Simulation summary

formula & case & functional & result \\
\hline
gaseous SiH2F2 & name: difluorosilane & ωB97M-V//ωB97X-D3(BJ) & H(1s) character of the hole left by vertical ionisation 56 %; F(2p) character of the hole left by vertical ionisation 24 %; Si(3p) character of the hole left by vertical ionisation 16 %; rms radius of the hole orbital for vertical ionization 1.6 Å \\
gaseous [GaH3]2 & name: gallium trihydride dimer & ωB97M-V//ωB97X-D3(BJ) & H(1s) character of the hole left by vertical ionisation 69 %; Ga(4p) character of the hole left by vertical ionisation 27 %; rms radius of the hole orbital for vertical ionization 2.4 Å \\
gaseous GaH3(PH3) & name: trihydrido(phosphine)gallium & ωB97M-V//ωB97X-D3(BJ) & H(1s) character of the hole left by vertical ionisation 67 %; Ga(4p) character of the hole left by vertical ionisation 28 %; proportion of the orbital vacated on vertical ionisation lying outside the occupied shells of the free atoms 5 %; rms radius of the hole orbital for vertical ionization 1.7 Å \\
gaseous GaH3(py) & name: trihydrido(pyridine)gallium & ωB97M-V//ωB97X-D3(BJ) & H(1s) character of the hole left by vertical ionisation 64 %; Ga(4p) character of the hole left by vertical ionisation 26 %; rms radius of the hole orbital for vertical ionization 1.9 Å \\
gaseous HfH2F2 & name: difluorodihydridohafnium & ωB97M-V//ωB97X-D3(BJ) & H(1s) character of the hole left by vertical ionisation 68 %; Hf(5d) character of the hole left by vertical ionisation 24 %; proportion of the orbital vacated on vertical ionisation lying outside the occupied shells of the free atoms 5 %; rms radius of the hole orbital for vertical ionization 1.7 Å \\
gaseous BH3(py) & name: trihydrido(pyridine)boron & ωB97M-V//ωB97X-D3(BJ) & H(1s) character of the hole left by vertical ionisation 44 %; B(2p) character of the hole left by vertical ionisation 30 %; C(2p) character of the hole left by vertical ionisation 16 %; N(2p) character of the hole left by vertical ionisation 7 %; rms radius of the hole orbital for vertical ionization 1.9 Å \\
gaseous GaH3(NCMe) & name: (acetonitrile)trihydridogallium & ωB97M-V//ωB97X-D3(BJ) & H(1s) character of the hole left by vertical ionisation 66 %; Ga(4p) character of the hole left by vertical ionisation 28 %; proportion of the orbital vacated on vertical ionisation lying outside the occupied shells of the free atoms 4 %; rms radius of the hole orbital for vertical ionization 1.7 Å \\
gaseous AlH3(NEtMe2) & name: (ethyldimethylamine)trihydridoaluminium (DMEAA) & ωB97M-V//ωB97X-D3(BJ) & H(1s) character of the hole left by vertical ionisation 70 %; Al(3p) character of the hole left by vertical ionisation 25 %; rms radius of the hole orbital for vertical ionization 1.8 Å \\